First-principles data

Compound  Symmetry  Case  Functional  Calculated band gap [eV]
MgLaPd4In2(11-20) slab  R-3m, #166  11.3 Å thick film  HSEsol  0.00
Ba5P4(001) slab  Cmce, #64  8.3 Å thick film  mBEEF  1.02
Zr5RuCo4(110) slab  P4/mmm, #123  4.5 Å thick film  PBEsol+SOC  0.00
Cu4Zn2SiGeS4Te4  Amm2  -  LDA  0.00